DFT results

compound, space group, system, theory, remark, result
InGaZnO4, P2/m, "Ir on Ga's site, Ga and Zn ordered in rows, charge +3, spin 1/2, about Cs symmetry, nucleus: O with 1 Ir at 1.92 Å and 3 In at 2.30 to 2.33 Å, 1.92 Å from the atom with the most spin", r²SCAN on HSE06 geometries, in a test radical the isotropic part was over 25% off the all-electron value, isotropic ¹⁷O hyperfine coupling a -13.3 MHz; axial ¹⁷O hyperfine coupling b (A∥ = a + 2b) -16.6 MHz
α-quartz silicon dioxide, P3221, "Sn replacing Si (SnSi), charge -1, spin 1/2, about C1 symmetry, nucleus: O with 1 Si at 1.57 Å and 1 Sn at 1.99 Å, 1.99 Å from the atom with the most spin", r²SCAN on HSE06 geometries, "a lower, rearranged state exists; in a test radical the isotropic part was over 25% off the all-electron value", isotropic ¹⁷O hyperfine coupling a -42.8 MHz; axial ¹⁷O hyperfine coupling b (A∥ = a + 2b) -2.89 MHz
monoclinic HfO2, P21/c, "interstitial Co, charge +1, spin 1, about Ci symmetry, nucleus: O with 1 Co at 2.00 Å and 3 Hf at 2.09 to 2.17 Å, 2.0 Å from the atom with the most spin, mean of 2 alike", PBEsol on HSE06 geometries, -, isotropic ¹⁷O hyperfine coupling a -12.6 MHz; axial ¹⁷O hyperfine coupling b (A∥ = a + 2b) -3.78 MHz; quadrupole coupling eQVzz/h of ¹⁷O -2.16 MHz; net spin on the atom (in its Voronoi cell) 0.047 electrons
α-aluminum oxide, -, "O–O defect pair (O_i–O_i), charge +2, spin 1, about C1 symmetry, nucleus: O with 1 O at 1.31 Å and 1 Al at 1.80 Å, part of the defect, 2.67 Å from the atom with the most spin", r²SCAN on HSE06 geometries, in a test radical the isotropic part was over 25% off the all-electron value, isotropic ¹⁷O hyperfine coupling a -21.9 MHz; axial ¹⁷O hyperfine coupling b (A∥ = a + 2b) -31.3 MHz